{"compound": "Ca₂Ag₃Ga₂", "space_group": "C2/m", "method": "r2SCAN", "states at the Fermi level [per eV per atom]": 0.41}
{"compound": "CaNi₂AsP", "space_group": "I4mm", "method": "r2SCAN", "states at the Fermi level [per eV per atom]": 0.44}